Simulation summary

We ran r2SCAN+rVV10//rev-vdW-DF2 on ScCp2Cl adsorbed on Al/Sc-terminated Al3Sc(111) (remark: the same calculation in rev-vdW-DF2 missed its lab check) and found that its adsorption energy E_ads (negative = bound) is -1.41 eV and its energy of formation from Sc(s), CH₄(g), HCl(g) and H₂(g) is 7.42 eV.
When B₂H₆ adsorbate on the (0001) surface of α-quartz SiO₂ with a geminal silanol coverage of 9.7 per nm² (molecular adsorption, coverage 0.70 nm⁻²) is calculated with rev-vdW-DF2//r2SCAN+rVV10 (remark: the same calculation in r2SCAN+rVV10 missed its lab check), the adsorption energy (negative if bound) is -0.21 eV.
When Ru(tmm)(CO)3 adsorbed on Al-terminated RuAl(100) precovered with 14.9 Al per nm² (1.61 nm² cell, tmm: trimethylenemethane) is calculated with RPBE//rev-vdW-DF2 (remark: the same calculation in rev-vdW-DF2 missed its lab check on clean surfaces; the surface itself rearranges; an adsorbed state may be short-lived; the layer is metastable), the adsorption energy E_ads (negative = bound) is 1.02 eV.
We ran r2SCAN+rVV10 on H2S adsorbed on amorphous Si2N2O with 1.7 NH2, 3.4 OH and 3.4 NH per nm² (coverage 0.85 per nm², intact) (remark: not checked against measurements; one small patch, and a learned potential made the glass; the surface is metastable, as it has a lower form) and found that its adsorption energy (negative if bound) is -0.41 eV.
We ran HSE06-D3//r2SCAN+rVV10 on C₂H₆ adsorption on fluorinated rutile-phase TiO₂(110) (5.2 F_t and 5.2 F_br per nm²) (molecular adsorption, coverage 0.87 nm⁻²) (remark: not checked against measurements; depends on the slab's thickness; the surface is metastable, as it has a lower form) and found that its adsorption energy (negative if bound) is -0.25 eV.
We ran RPBE on clean c-TaN(100) substrate, distorted, after NO adsorption (molecular adsorption, coverage 0.65 nm⁻²) (remark: the same calculation in r2SCAN+rVV10 missed its lab check; the thin slab distorts; the surface is metastable, as it has a lower form; a bond of the surface opens) and found that its adsorption energy (negative if bound) is -2.56 eV.
When Ru(PhEt)(chd) adsorbed on Ru(0001) precovered with 0.6 PhEt per nm² (1.59 nm² cell, PhEt: ethylbenzene, chd: 1,3-cyclohexadiene) is calculated with optB88-vdW//rev-vdW-DF2 (remark: the same calculation in rev-vdW-DF2 missed its lab check on clean surfaces), the adsorption energy E_ads (negative = bound) is -1.62 eV and the change in adsorption energy relative to the clean surface (positive = weaker binding) is 0.23 eV.
We ran rev-vdW-DF2//r2SCAN+rVV10 on C₂H₄ on the bare p(2×2)-reconstructed Ge(100) surface with buckled dimers (molecular adsorption, coverage 0.78 nm⁻²) (remark: the same calculation in r2SCAN+rVV10 missed its lab check) and found that its adsorption energy (negative if bound) is -1.04 eV.
We ran ωB97M-V//r2SCAN+rVV10 on imidazole adsorbed on β-Si3N4(0001) with 6.0 F and 6.0 NH per nm² (molecular adsorption, coverage 0.67 nm⁻²) (remark: not checked against measurements) and found that its adsorption energy (negative if bound) is -0.61 eV.
We ran rev-vdW-DF2 on CH₃CH₂I adsorbed on CH₂CHCH₂-precovered Mo(110) with 2.7 CH₂CHCH₂ per nm² (periodic surface cell of 1.12 square nanometres) (remark: this method missed its lab check on clean surfaces) and found that its adsorption energy E_ads (negative = bound) is -1.10 eV and its change in adsorption energy relative to the clean surface (positive = weaker binding) is 0.31 eV.
When O₃ adsorbed on the Ir(111) surface with 1.9 preadsorbed acetylacetonate ligands per nm² (1.61 nm² cell, acac: acetylacetonate) is calculated with r2SCAN+rVV10//rev-vdW-DF2 (remark: the same calculation in rev-vdW-DF2 missed its lab check on clean surfaces; an adsorbed state may be short-lived; it may split as it lands), the adsorption energy E_ads (negative = bound) is -3.25 eV.
When trifluoroacetylacetone (enol) adsorbed on Si(100)-(2×1), with one H on each dimer atom (molecular adsorption, coverage 0.85 nm⁻²) is calculated with r2SCAN+rVV10 (remark: not checked against measurements; at best metastable, as a reacted form is lower in r2SCAN+rVV10), the adsorption energy (negative if bound) is -0.38 eV.
When HCl on Ni/Si-terminated NiSi(111) with 3.5 preadsorbed Cl atoms/nm² (periodic surface cell of 1.16 square nanometres) is calculated with RPBE//rev-vdW-DF2 (remark: the same calculation in rev-vdW-DF2 missed its lab check on clean surfaces), the adsorption energy E_ads (negative = bound) is 0.11 eV and the change in adsorption energy relative to the clean surface (positive = weaker binding) is 0.07 eV.
We ran RPBE//rev-vdW-DF2 on adsorbed SiHBr₃ on Si-terminated C54-TiSi₂(111) (remark: the same calculation in rev-vdW-DF2 missed its lab check; some starts fell apart, so it may be short-lived) and found that its adsorption energy E_ads (negative = bound) is 0.25 eV and its energy of formation from HBr(g), SiH₄(g) and H₂(g) is -1.80 eV.
We ran HSE06-D3//r2SCAN+rVV10 on CH₃F adsorbed on monolayer MoS₂ (freestanding) (molecular adsorption, coverage 0.72 nm⁻²) (remark: not checked against measurements) and found that its adsorption energy (negative if bound) is -0.21 eV.
We ran RPBE//rev-vdW-DF2 on BH₃ adsorbed on the Cu (111) facet (remark: the same calculation in rev-vdW-DF2 missed its lab check) and found that its adsorption energy E_ads (negative = bound) is -0.85 eV.
We ran r2SCAN+rVV10 on ZrCl4 adsorbed on fluorinated monoclinic HfO2(001), with 7.6 bridging F per nm² (coverage 0.95 per nm², intact) (remark: not checked against measurements; one of several forms of this termination; the surface is metastable, as it has a lower form) and found that its adsorption energy (negative if bound) is -2.52 eV.
We ran vdW-DF2 on the TiCl₄/TiC(100) adsorption system with a bare substrate (molecular adsorption, coverage 0.82 nm⁻²) (remark: the same calculation in r2SCAN+rVV10 missed its lab check) and found that its adsorption energy (negative if bound) is -2.25 eV.
We ran rev-vdW-DF2//r2SCAN+rVV10 on BuPO3H2 adsorbed on amorphous Al2O3 with 7.2 OH per nm² (coverage 0.45 per nm², intact) (remark: not checked against measurements; one small patch, and a learned potential made the glass; the surface is metastable, as it has a lower form) and found that its adsorption energy (negative if bound) is -2.39 eV.
When Si₂Cl₆ on the bare CoSi₂(111) surface, terminated by a complete Si-Co-Si trilayer (molecular adsorption, coverage 0.91 nm⁻²) is calculated with r2SCAN+rVV10 (remark: not checked against measurements; at best metastable, as a reacted form is lower in r2SCAN+rVV10), the adsorption energy (negative if bound) is -0.50 eV.
When SF6 adsorbed on a free monolayer of WSe2 (coverage 0.66 per nm², intact) is calculated with HSE06-D3//r2SCAN+rVV10 (remark: not checked against measurements), the adsorption energy (negative if bound) is -0.28 eV.
We ran RPBE//rev-vdW-DF2 on SiH₄ adsorbed on the Co (0001) facet (remark: the same calculation in rev-vdW-DF2 missed its lab check; some starts fell apart, so it may be short-lived) and found that its adsorption energy E_ads (negative = bound) is -1.03 eV.
We ran vdW-DF2 on SiH(NMe2)3 adsorbed on TiN(111), with a full layer of O in the places of the next N (molecular adsorption, coverage 1.08 nm⁻²) (remark: not checked against measurements; an idealized termination; at best metastable, as a reacted form is lower in r2SCAN+rVV10; a bond of the surface opens) and found that its adsorption energy (negative if bound) is -1.81 eV.
We ran optB88-vdW//rev-vdW-DF2 on Al(CH3)I2 adsorbed on Al-terminated Al3Ta(110) (remark: the same calculation in rev-vdW-DF2 missed its lab check) and found that its adsorption energy E_ads (negative = bound) is -2.17 eV and its energy of formation from Al(s), CH₄(g), HI(g) and H₂(g) is -3.68 eV.
When BF₃ on an amorphous InGaZnO₄ film surface with [OH] = 6.9 nm⁻² (molecular adsorption, coverage 0.86 nm⁻²) is calculated with HSE06-D3//r2SCAN+rVV10 (remark: not checked against measurements; partly dissociated, with a bond stretched by over 18%; one small patch, and a learned potential made the glass; the surface is metastable, as it has a lower form; a bond of the surface opens), the adsorption energy (negative if bound) is -1.71 eV.
We ran r2SCAN+rVV10//rev-vdW-DF2 on NH₃ adsorbed on a (111) rhodium surface already carrying 1.9 ethylcyclopentadienyl ligands per square nanometer (periodic surface cell of 1.57 square nanometres) (remark: the same calculation in rev-vdW-DF2 missed its lab check on clean surfaces; the slab's lower magnetic state isn't used) and found that its adsorption energy E_ads (negative = bound) is -0.83 eV.
When C₂H₄ adspecies on the Si-terminated (011) surface of IrSi (cell axes b < a < c) is calculated with optB88-vdW//rev-vdW-DF2 (remark: the same calculation in rev-vdW-DF2 missed its lab check), the adsorption energy E_ads (negative = bound) is -1.08 eV and the formation energy (reference species: CH₄(g), H₂(g)) is 1.24 eV.
We ran r2SCAN+rVV10 on CoCp(CO)2 adsorbed on bare NiAl(110) (coverage 1.08 per nm², intact) (remark: this method missed its lab check) and found that its adsorption energy (negative if bound) is -1.84 eV.
When Al(CH3CH(CH2)CH3)2(Me-amd) adsorbed on Al/Rh-terminated RhAl(110) (Me-amd: N,N'-dimethylacetamidinate) is calculated with RPBE//rev-vdW-DF2 (remark: the same calculation in rev-vdW-DF2 missed its lab check), the adsorption energy E_ads (negative = bound) is 0.66 eV and the energy of formation from Al(s), CH₄(g), NH₃(g) and H₂(g) is 11.49 eV.
We ran rev-vdW-DF2 on Ti(CH3)2Cp2 adsorbed on Al-terminated Al3Ti(110) precovered with 2.7 CH3CH(CH2)CH3 per nm² (periodic surface cell of 1.87 square nanometres) (remark: this method missed its lab check on clean surfaces; the program warned about an electronic state; an adsorbed state may be short-lived; it may split as it lands) and found that its adsorption energy E_ads (negative = bound) is -0.92 eV.
When AlMe2(OiPr) adsorbed on hydroxylated monoclinic ZrO2(-111), with 4.5 bridging OH per nm² (molecular adsorption, coverage 0.75 nm⁻²) is calculated with HSE06-D3//r2SCAN+rVV10 (remark: not checked against measurements; counts from the monomer, though the vapour can be largely dimers; a bond of the surface opens), the adsorption energy (negative if bound) is -3.35 eV.
We ran r2SCAN+rVV10 on atomic F adsorbed on bare bixbyite In2O3(111) (adsorbate density 0.56 nm^-2) (remark: not checked against measurements) and found that its adsorption energy (negative if bound) is -2.92 eV and its binding energy relative to ½ F₂ (negative = more stable than ½ F₂) is -2.06 eV.